Calculated properties

We ran LAK on r2SCAN geometries on a Ga atom (neighbours O at 1.82, 1.84, 1.84 and 1.90 Å; nearest metal In at 3.01 Å; 2.5 Å from the defect) at interstitial H (charge +1; as a hydroxyl; nearest metals Ga at 2.5 Å, Zn at 2.5 Å, Zn at 2.7 Å, Ga at 2.8 Å and Ga at 3.0 Å) in amorphous InGaZnO4 (remark: such values missed their lab check; a learned potential made the glass; includes a lasting rearrangement of the glass) and found that its ⁷¹Ga quadrupolar coupling constant C_Q is 9.9 MHz and its asymmetry parameter η of the electric field gradient tensor is 0.38.
We ran HSE06 on r2SCAN geometries on a Ga atom (bonded to 4 O; 3.73 Å from the defect) at interstitial H (charge +1; as a hydroxyl; nearest metals Ga at 2.4 Å, In at 2.4 Å, Ga at 2.6 Å, Ga at 2.6 Å and In at 2.8 Å) in a-InGaO (In:Ga = 2:1) (remark: such values missed their lab check; a learned potential made the glass; includes a lasting rearrangement of the glass; the sign means little, as η is near 1) and found that its ⁷¹Ga quadrupolar coupling constant C_Q is 12.8 MHz.
When a Ga atom (bonded to 4 O; 3.34 Å from the defect) at an O vacancy holding two H (charge +2; as one H on metal and a hydroxyl; the missing O was bonded to 3 Ga; nearest metals Ga at 1.8 Å, Ga at 1.9 Å, Ga at 2.4 Å, Ga at 3.1 Å and Ga at 3.5 Å) in amorphous Ga2O3 is calculated with HSE06 on r2SCAN geometries (remark: such values missed their lab check; a learned potential made the glass), the ⁷¹Ga quadrupolar coupling constant C_Q is -18.6 MHz.